Computed values

1. β-Ga$_2$O$_3$ [C2/m, No. 12], In$_{Ga}$-Li$_{Ga}$ associate, charge -1, spin 1/2, on the Ga site with 4 O at a mean 1.84 Å and the Ga site with 6 O at a mean 2.00 Å, about C1 symmetry, nucleus: Ga with 6 O at 1.84 to 2.12 Å, 4.21 Å from the atom with the most spin: hybrid DFT (HSE06) ⁶⁹Ga nuclear quadrupole coupling eQV_zz/h -25.2 MHz, asymmetry of the EFG tensor 0.63, integrated spin magnetization in the atom's Voronoi volume 0.000 electrons
2. O-for-N substitution at a threefold N bonded to two Si and one Ga, close to the interface between Si$_3$N$_4$ and the polar faces of Al$_{0.25}$Ga$_{0.75}$N, 1.4 Å into the amorphous Si3N4 from interface 1, the metal face, (0001), of Al0.25Ga0.75N against Si3N4: hybrid DFT (HSE06) (remark: one site in one model; the defect moves or rebonds away from this site) net spin magnetic moment in charge state +1 1 μ_B, shortest bond length of the O atom, to Si, charge state +1 1.608 Å, q$_{IAO}$(O), charge state +1 -0.87 e, max. Hirshfeld spin per atom (N, q = +1) 0.66 μ_B
3. zircon-type HfO$_4$Si, P$_{Si}$-Ti$_{Hf}$ associate, charge 0, spin 1/2, about C2v symmetry, nucleus: O with 1 Si at 1.63 Å, 1 Ti at 2.09 Å and 1 Hf at 2.21 Å, 2.09 Å from the atom with the most spin, mean of 2 alike: hybrid DFT (HSE06) ¹⁷O A$_{iso}$ 5.49 MHz, ¹⁷O dipolar hyperfine coupling T (A∥ = a$_{iso}$ + 2T) -1.24 MHz, integrated spin magnetization in the atom's Voronoi volume 0.014 electrons, integrated s spin density inside the atomic PAW sphere -0.001 electrons, p-orbital spin population in the atom's PAW sphere -0.001 electrons
4. α-cristobalite SiO2(101) with 4.9 single silanols per nm², C atom (in C6H20N4Ta; bonded to 3 H and N; one of 6 alike) of the adsorbed product of the step O-Ta(NMe2)4* + NH3 → O-Ta(NH2)(NMe2)3* + HNMe2 (earlier: Ta(NMe2)5 binds at O-H and loses NMe2 as HNMe2), coverage 0.61 per nm²: r²SCAN ΔSCF on r²SCAN+rVV10 geometries (remark: its lab check passed, but had no case like this; the product may have lower forms) C 1s core ionization energy (relative to the vacuum level of the surface with no adsorbate, calibrated using one experimental peak) 291.40 eV
5. Ir(100): SiH$_2$OC(CF$_3$)(CHC(CF$_3$)(O))* -> SiHOC(CF$_3$)(CHC(CF$_3$)(O))* + H*: harmonic transition-state theory on r²SCAN+rVV10//rev-vdW-DF2 (remark: the same calculation in rev-vdW-DF2 missed its lab check on barriers; no saddle was found on the path) 200 °C forward rate constant, log10(k/s⁻¹) 11.8, 300 °C forward rate constant, log10(k/s⁻¹) 12.2, 400 °C forward rate constant, log10(k/s⁻¹) 12.4, log10 of the reverse rate constant in s⁻¹ at 300 °C, per site at unit coverages -0.1
6. Al-decorated Σ19 (331)[1$\bar{1}$0] symmetric tilt GB in face-centred cubic Cu, substituting for Cu, 0.9 solute atoms per nm²: PBEsol + Landauer transport (remark: the same calculation in r2SCAN missed its lab check on pure metals' clean boundaries; may not be converged) RA_doped − RA_clean 0.009 fΩ m², AR 0.261 fΩ m², mean electron reflection probability 23.2 %, specific Landauer conductance (per unit area) 0.8885 ×10¹⁵ S/m²
7. non-crystalline In-Zn oxide of metal composition In:Zn = 1:5, 12 O atoms (those within 4 Å of the defect) at an O vacancy (charge +2; the missing O was bonded to 4 Zn; nearest metals Zn at 2.0 Å, Zn at 2.1 Å, Zn at 2.3 Å, Zn at 2.5 Å and Zn at 3.3 Å): DFT (r2SCAN) (remark: not checked against measurements; a learned potential made the glass; includes a lasting rearrangement of the glass; without the cell's charged background, about 0.2 eV higher per unit of positive charge) average O 1s XPS binding-energy shift (initial-state approximation, referenced to the same atoms without the defect) 0.19 eV
8. gas-phase dissociation TeH(NHtBu) → Te(NHtBu) + H: r²SCAN-D4//ωB97X-D3(BJ) (remark: not checked against measurements) ΔE$_{diss}$(0 K) 2.45 eV
9. non-crystalline GeS$_2$, reaction Ge-S + HBr → Ge-Br + H-S of one molecule with one Ge-S bond, at one 2.35 Å bond picked for a low transition state, with the attacked Ge bonded to 2 S, and the leaving S to 2 Ge at an angle of 83° to the bond: rev-vdW-DF2 on r²SCAN+rVV10 geometries (remark: barely checked against measurements; a learned potential made the glass; probably about 0.2 eV too low, to judge by coupled cluster on molecules) transition-state energy relative to the gas-phase molecule and pristine glass -0.16 eV
10. MgSe$_4$Zn$_3$ [P$\bar{4}$3m, No. 215], Ar$_{i}$ center, an ordered alloy: hybrid DFT (HSE06) d$_{min}$(Ar–Mg), q = 0 2.47 Å
11. amorphous InGaZnO_x (In/Ga/Zn molar ratio 1/1/4), Ga atom (bonded to 4 O; 2.65 Å from the defect) at interstitial H (charge -1; as H on metal; nearest metals Zn at 1.6 Å, Ga at 2.2 Å, Ga at 2.6 Å, Ga at 3.0 Å and Zn at 3.1 Å): LAK on r²SCAN geometries (remark: such values missed their lab check; a learned potential made the glass; usually not the lowest form at this charge; includes a lasting rearrangement of the glass) gallium-71 quadrupolar coupling C_Q -27.0 MHz
12. gaseous AlF3(py), name: trifluoro(pyridine)aluminium: binary-encounter-Bethe (BEB) theory on Hartree-Fock orbitals with an ωB97M-V threshold (remark: this method missed its lab check) maximum total ionisation cross section by electron impact 15.1 Å²
13. elementary step CHCHCHC* + * → CCHCHC* + H* on Rh(100): RPBE//rev-vdW-DF2 (remark: not checked against measurements) ΔE$_{rxn}$ (species adsorbed separately) -0.34 eV
14. non-crystalline In-Ga oxide of metal composition In:Ga = 3:1, hydroxyl's H at interstitial H (charge -1; with two electrons trapped on metals): LAK on r²SCAN geometries (remark: such values missed their lab check, which had only other elements; a learned potential made the glass; most sites may ionize in a larger cell; some sites aren't minima in HSE06; some sites include a lasting rearrangement of the glass; most sites are probably less stable than at charge +1) absolute ²H quadrupole coupling constant C_Q, averaged over 32 sites 0.229 MHz, ²H C_Q magnitude (min. of 32 sites) 0.091 MHz, upper end of the range of ²H C_Q magnitudes at 32 sites 0.301 MHz, 1σ variation over 32 sites in the unsigned ²H NMR quadrupolar coupling C_Q 0.055 MHz, average absolute quadrupolar coupling constant C_Q of H-2, 13 sites with its O bonded to 2 In 0.245 MHz, unsigned quadrupolar coupling C_Q of the ²H nucleus, average of the 5 sites where its oxygen atom has bonds to 2 In and 1 Ga 0.247 MHz
15. niobium (110) surface, bare before adsorption, with 13.0 × 10¹⁴ H atoms/cm² adsorbed, reaction H(g) → H(surface), 0.92 nm² cell: rev-vdW-DF2//r²SCAN+rVV10 (remark: r2SCAN+rVV10 missed its lab check) mean energy change of the reaction on going from zero to this coverage -3.34 eV
16. h-BN [P6$_3$/mmc, No. 194], Be$_{B}$-C$_{B}$ associate, at the measured lattice, charge -1, spin 1/2, about Cs symmetry, nucleus: C with 3 N at 1.36 to 1.42 Å, part of the defect and with the most spin: DD-PBE0 on HSE06 geometries isotropic HFCC for ¹³C 76.4 MHz, dipolar part of the ¹³C hyperfine interaction, (A∥ − A$_{iso}$)/2 63.8 MHz, integrated spin magnetization in the atom's Voronoi volume 0.512 electrons